Computed values

Within r²SCAN+rVV10, the (100) surface of CaCoSi (space group P4/nmm) (9.7 Å film) is found to have a work function Φ of 3.38 eV.
Within DFT-HSE06, a (100)-oriented FMnRaSb surface (space group P4/nmm) (4.5 Å thick film) (remark: not the ground state) is found to have an electronic density of states near the Fermi level (within about 0.2 eV) of 0.199 states/eV per atom, a spin polarization near the Fermi level of 13.30 % and a maximum local spin moment of 4.064 μB.
Within AM05, S substituting for F in KF (space group Pm-3m) (1 in 16) is found to have a net spin magnetization integrated over the cell of 1 μB and a maximum local spin moment of 0.652 μB.
A sheet of ZrTi2Te6 (space group P-31m) (1 layer) was studied in DFT-HSE06 (remark: doubtful: it includes the strain energy of another functional's geometry), where its E_f equals -0.90 eV/atom.